According to PBEsol ΔSCF on r²SCAN+rVV10 geometries, a C atom (in C4H8O; bonded to 2 H and 2 C; one of 2 alike) of reacted butanal (turned into C5H11O (with CH3 from the slab, on Si)) on amorphous SiO2 with 2.1 OSiMe3 and 2.1 OH per nm² (coverage 0.69 per nm²) (remark: not checked against measurements; one small patch, and a learned potential made the glass; the surface is metastable, as it has a lower form; other products may be lower) has a core-level C 1s binding-energy shift (relative to C bonded to 2 H and 2 C in gaseous butanal, a mean over 2 such atoms) of -1.75 eV.

According to PBEsol ΔSCF on r²SCAN+rVV10 geometries, a C atom (in C6H18N3Ti; bonded to 3 H and N; C-N 1.46 Å; one of 5 alike) of the adsorbed product of the step Ti(NMe2)4 → Ti(NMe2)3* + NMe2* on bare Ru(0001) (coverage 0.99 per nm²) (remark: not checked against measurements; the product may have lower forms) has a core-level C 1s binding-energy shift (relative to C bonded to 3 H and N in gaseous Ti(NMe2)4, a mean over 8 such atoms, after adding the adsorbate-free surface's work function) of -0.32 eV.

According to HSE06 ΔSCF on r²SCAN+rVV10 geometries, a C atom (bonded to H, 2 C and Co; one of 5 alike) of intact adsorbed CoCp(CO)2 on hydroxylated m-ZrO₂(1̄11) at a bridging OH coverage of 4.5 nm⁻² (adsorbate coverage of 0.75 per nm²) (remark: not checked against measurements) has a core-level C 1s binding-energy shift (relative to C bonded to H, 2 C and Co in gaseous CoCp(CO)2) of -0.50 eV.

According to PBEsol ΔSCF on r²SCAN+rVV10 geometries, a C atom (in C6H15InN; bonded to 2 H, N and C) of the adsorbed product of the step O-H* + InMe2(dmp) → O-InMe(dmp)* + CH4 (dmp = 3-dimethylaminopropyl) on hydroxylated wurtzite ZnO(0001), with 5.6 bridging OH per nm² (coverage 0.92 per nm²) (remark: not checked against measurements; the slab has an unscreened polarization field; the product may have lower forms) has a core-level C 1s binding-energy shift (relative to C bonded to 2 H, N and C in gaseous InMe2(dmp)) of -2.07 eV.

According to HSE06 ΔSCF on r²SCAN+rVV10 geometries, a C atom (in C10H14IrO4; bonded to O and 2 C; one of 4 alike) of the adsorbed product of the step O-H* + Ir(acac)3 → O-Ir(acac)2* + Hacac on hydroxylated monoclinic HfO₂(1̄11) surface (2.3 terminal OH/nm², 2.3 bridging OH/nm²) (adsorbate coverage of 0.76 per nm²) (remark: not checked against measurements; the product may have lower forms; less sure, as electrons probably drifted into a level that the hole pulls down) has a core-level C 1s binding-energy shift (relative to C bonded to O and 2 C in gaseous Ir(acac)3) of 0.18 eV.

At the PBEsol ΔSCF on r²SCAN+rVV10 geometries level, a C atom (in a molecule with no bond to the surface; bonded to H, 2 C and Zr; one of 5 alike) of intact adsorbed ZrCp(NMe2)3 on NH₂/NH-terminated β-Si₃N₄(0001) with 6.0 NH₂ nm⁻² and 6.0 NH nm⁻² (adsorbate coverage of 0.67 per nm²) (remark: not checked against measurements) shows a C 1s binding energy shift with respect to C bonded to H, 2 C and Zr in the free CpZr(NMe2)3 molecule of -0.61 eV.

According to HSE06 ΔSCF on r²SCAN+rVV10 geometries, a C atom (in C11H18OTi; bonded to 3 C and Ti; one of 5 alike) of the adsorbed product of the step O-H* + O-Ti(C5Me5)(OMe)2* → (O)2Ti(C5Me5)(OMe)* + MeOH (earlier: Ti(C5Me5)(OMe)3 binds at O-H and loses OMe as MeOH) on hydroxylated anatase TiO₂(001) surface (4.7 terminal OH/nm²) (adsorbate coverage of 0.78 per nm²) (remark: not checked against measurements; the real surface's full reconstruction is left out; the product may have lower forms) has a core-level C 1s binding-energy shift (relative to C bonded to 3 C and Ti in gaseous Ti(C5Me5)(OMe)3) of 0.33 eV.

At the PBEsol ΔSCF on r²SCAN+rVV10 geometries level, a C atom (in a molecule with no bond to the surface; bonded to 3 H and N; one of 4 alike) of intact adsorbed SiMe2(NMe2)2 on surface-hydroxylated (0001) α-Al₂O₃ (areal density of bridging OH = 15.3 nm⁻²) (adsorbate coverage of 0.73 per nm²) (remark: not checked against measurements) shows a C 1s BE shift referenced to C attached to 3 H and one N in BDMADMS vapor of -0.82 eV.